First-principles data

According to hybrid DFT (HSE06), Ir on Zr's site in monoclinic ZrO2 [P21/c] (charge +1, spin 1, about C1 symmetry, nucleus: Zr with 7 O at 2.02 to 2.37 Å, 3.43 Å from the atom with the most spin) (remark: hardly checked against measurements for such a metal; the ground state is unsure; the isotropic part lacks core polarization) has an anisotropic component (A∥ − A_iso)/2 of the ⁹¹Zr hyperfine tensor of -0.75 MHz.